r2SCAN meta-GGA predicts that V4W3Al (Im-3m) has a net spin moment of 0.00 μB per atom.

r2SCAN meta-GGA gives Al6 Mo1 Nb1 (#123) a net spin moment of 0.00 μB per atom.

r2SCAN meta-GGA predicts that Co3 Ta1 (#166) has a net spin moment of 0.47 μB per atom.

r2SCAN meta-GGA predicts that Cu1 Ga1 Ge1 S4 (#82) has a net spin moment of 0.00 μB per atom.

r2SCAN meta-GGA predicts that Ba2 N3 V1 (#64) has a net spin moment of 0.00 μB per atom.

HSE06+D3 predicts that Sr2Mg(BO3)2 (C2/m) has a net spin moment of 0.00 μB per atom.

HSE06 hybrid DFT gives cubic gallium nitride a net spin moment of 0.00 μB per atom.

r2SCAN meta-GGA gives N1 O1 Ti3 (#44) a net spin moment of 0.00 μB per atom.

r2SCAN meta-GGA predicts that Hg1 La3 O1 (#74) has a net spin moment of 0.00 μB per atom.

optB86b-vdW gives Cl3 Na2 Tl1 (#26) a net spin moment of 0.00 μB per atom.

GGA-PBEsol gives Bi3 In3 Y10 (#189) a net spin moment of 0.00 μB per atom.

r2SCAN meta-GGA predicts that Fe4 Pd5 (#139) has a net spin moment of 1.60 μB per atom.

r2SCAN meta-GGA gives Ni1 Pr2 (#12) (remark: 4f moments left out) a net spin moment of 0.00 μB per atom.

r2SCAN meta-GGA predicts that Ga3 Rh1 Sc1 (#221) has a net spin moment of 0.00 μB per atom.

r2SCAN meta-GGA predicts that cobalt aluminate (CoAl2O4) (#227) has a net spin moment of 0.00 μB per atom.

r2SCAN meta-GGA predicts that Th5Rh2 (C2/c) has a net spin moment of 0.00 μB per atom.

r2SCAN meta-GGA predicts that Ag1 Ga1 Mg1 Te3 (#20) has a net spin moment of 0.00 μB per atom.

HSE06 hybrid DFT predicts that barium zinc tungstate (Ba2ZnWO6) (#225) has a net spin moment of 0.00 μB per atom.

r2SCAN meta-GGA predicts that lutetium cobaltite perovskite (#62) has a net spin moment of 0.00 μB per atom.

r2SCAN meta-GGA gives erbium orthovanadate (ErVO4) (#88) (remark: 4f moments left out) a net spin moment of 0.00 μB per atom.

r2SCANh gives wurtzite-stannite copper cadmium germanium sulfide (#31) a net spin moment of 0.00 μB per atom.

r2SCAN meta-GGA gives Pt1 Si2 (#58) a net spin moment of 0.00 μB per atom.

r2SCAN meta-GGA predicts that LiGa2AsSe2 (I-4m2) has a net spin moment of 0.00 μB per atom.

r2SCAN meta-GGA gives Hg2 Sr3 (#127) a net spin moment of 0.00 μB per atom.

HSE06 hybrid DFT gives BaAl2Sb2O7 (R32) a net spin moment of 0.00 μB per atom.

r2SCAN+rVV10 gives NaGeSbTe3 (P3m1) a net spin moment of 0.00 μB per atom.

r2SCAN meta-GGA predicts that Ge3 La2 Ni4 Zn1 (#115) has a net spin moment of 0.00 μB per atom.

r2SCAN+rVV10 gives Hg1 Sn1 Sr1 (#186) a net spin moment of 0.00 μB per atom.

r2SCAN meta-GGA predicts that Ge2 Sb2 Ti5 (#64) has a net spin moment of 0.00 μB per atom.

r2SCAN meta-GGA predicts that Hg1 Sn1 Te4 Tl2 (#121) has a net spin moment of 0.00 μB per atom.

r2SCAN meta-GGA gives orthorhombic silver indium sulfide a net spin moment of 0.00 μB per atom.

r2SCAN meta-GGA predicts that B4 Mn3 Mo1 (#6) has a net spin moment of 0.91 μB per atom.